r2SCAN meta-GGA predicts that La₆Au₅Zn in Immm has an ε2 at 3 eV excluding the intraband (Drude) term of 4.6 and an ε2 at 5 eV excluding the intraband (Drude) term of 8.8. r²SCAN+U predicts that FeTiF₆ in Immm has an electron effective mass along b of 6.0 m₀ and an electron effective mass along a of 35 m₀. r2SCAN meta-GGA gives LaCu₄Ga₆ in P-6m2 a stiffness matrix element C11 of 144 GPa, a stiffness matrix element C12 of 81.6 GPa, a stiffness matrix element C13 of 69.3 GPa, a stiffness matrix element C33 of 160 GPa and a stiffness matrix element C44 of 49.2 GPa. r2SCAN meta-GGA predicts that Ca₂MnRh₃Ge₄ in P-4m2 has a maximum spin moment within an atomic sphere of 3.59 Bohr magnetons. r2SCAN meta-GGA predicts that Ti₄MnPd in P4/mmm has an abs(CQ) for Pd of 125 MHz and a highest NQR transition frequency for Pd of 37.4 MHz. r2SCAN meta-GGA predicts that Hf8Sb2As in C2/m has an orbital-resolved DOS at EF for Hf 5d (eV⁻¹ per Hf atom) of 0.74, an orbital-resolved DOS at EF for Sb 5s (eV⁻¹ per Sb atom) of 0.017, an orbital-resolved DOS at EF for Sb 5p (eV⁻¹ per Sb atom) of 0.11, an orbital-resolved DOS at EF for As 4s (eV⁻¹ per As atom) of 0.005 and an orbital-resolved DOS at EF for As 4p (eV⁻¹ per As atom) of 0.18. r2SCAN meta-GGA gives AlTaO₄ in Pnc2 an average Bader volume per Al atom of 3.3 Å³, an average Bader volume per Ta atom of 8.9 Å³ and an average Bader volume per O atom of 12.1 Å³. r2SCAN meta-GGA predicts that MnCoGe in P-62m has a volume-specific absorption cross-section σ_abs/V of a small sphere in H₂O (400–700 nm) of 12 μm²/μm³ and a volume-specific absorption cross-section σ_abs/V of a small sphere in H₂O (700–1350 nm) of 4.1 μm²/μm³. r²SCAN+rVV10 gives Ba₂RhPtBi₄ in Amm2 a CIELAB lightness of 73, a CIELAB a* of 1, a color parameter b* of 4 and a metric chroma C*ab of 4. r2SCAN meta-GGA gives CaMnOSe in Cmc21 a modulus of elasticity in shear of 30.2 GPa, a Young's modulus E of 78.5 GPa, a ν of 0.30, a mass density of 4.04 g/cm^3, a bulk modulus (K) of 65.0 GPa and a universal anisotropy index (5G_V/GR + KV/KR − 6) of 0.41. r2SCAN meta-GGA predicts that SrTmIO₆ in P-31c has an electron effective mass mn* (density of states) of 0.68 m₀, a Nc at 300 K of 1.4e+19 cm⁻³, a CB1–CB2 separation of 0.35 eV, an effective hole mass of 5.4 m₀, a DOS effective mass m*_DOS (holes) of 8.2 m₀ and an effective density of states at the valence band edge at 300 K of 5.9e+20 cm⁻³. r²SCAN+rVV10 predicts that Pd₃AuBi₆Sb₂ in R-3 has a free-carrier plasma energy without interband screening of 3.82 eV, a minimum unscreened plasma energy over polarizations of 3.70 eV, a lowest-energy plasmon of 14.66 eV, a plasmonic figure of merit −ε′/ε″ at 633 nm of 0.26, a solar energy absorption of an opaque layer of 32 % and a VLT (10 nm film) of 14 %. r2SCAN meta-GGA gives CsTaWO₆ in Imma an electron occupation of the 2p subshell per oxygen atom of 4.9 and an O 2p-band center vs. VBM (occupied states) of -2.20 eV. r²SCAN+rVV10 predicts that C₁₄H₁₀AgN₅O₃S₂ in P2/c has an electron occupation of the 4d subshell per silver atom of 9.8, an Ag 4d-band center vs. VBM (occupied states) of -1.64 eV, an electron occupation of the 2p subshell per carbon atom of 2.7, a C 2p-band center vs. VBM (occupied states) of -5.53 eV, an electron occupation of the 2p subshell per oxygen atom of 4.5 and an O 2p-band center vs. VBM (occupied states) of -3.44 eV. r²SCAN+rVV10 gives Ca₂RhBi₂ in C2/m an electron occupation of the 4d subshell per rhodium atom of 8.7, a rhodium 4d band centre (filled states only, Fermi level at zero) of -2.13 eV, an electron occupation of the 6s subshell per bismuth atom of 1.8, a bismuth 6s band centre (filled states only, Fermi level at zero) of -11.34 eV, an electron occupation of the 6p subshell per bismuth atom of 4.0 and a bismuth 6p band centre (filled states only, Fermi level at zero) of -2.99 eV. r²SCAN+U predicts that CrTiO₄ in C2/m has a modulus of elasticity in shear of 71.7 GPa, a Young's modulus E of 192 GPa, a ν of 0.33, a mass density of 3.95 g/cm^3, a bulk modulus (K) of 193 GPa and a universal anisotropy index (5G_V/GR + KV/KR − 6) of 0.90.